First-principles data

crystal & symmetry & system & theory & remark & energy of formation [eV per atom] & lab value \\
\hline
cubic CaGeO3 perovskite & Pm-3m & - & DFT-PBEsol & - & -2.3 & CaGeO3 (triclinic, P-1): formation enthalpy = -1285.3 kJ/mol (298 K) \\
CuPdAu2Ni2Sn4 & P3m1 & 1 + 1 superlattice & DFT-PBEsol & - & -0.2 & - \\
MoIr2Co & #40 & - & DFT-r2SCAN & - & -0.2 & - \\
ZrPdCuIn & #131 & - & DFT-PBEsol & - & -0.5 & - \\
TaNiP & #62 & - & DFT-PBEsol & - & -0.9 & - \\
CaPt2BiSb & P21/m & - & PET-MAD-S 1.6 (machine-learned potential) & - & -0.7 & - \\
Fe4Al3Si & #123 & - & MACE-MPA-0 (machine-learned potential) & - & -0.4 & - \\
CoPd2InSb & #187 & - & GAM & doubtful: it includes the strain energy of another functional's geometry & -0.2 & - \\
Cu3Sn & P63/mmc & - & SCAN+rVV10 & doubtful: it includes the strain energy of another functional's geometry & 0.0 & Cu3Sn (ε): formation enthalpy = -30 kJ/mol \\
Hf2GaB & #160 & - & MS-B86bl & doubtful: it includes the strain energy of another functional's geometry & -0.4 & - \\
W4B3C3 & C2/m & 2 + 2 superlattice & DFT-PBEsol & - & 0.2 & - \\
CePt4 & #139 & - & SevenNet-l3i5 (machine-learned potential) & - & -0.7 & - \\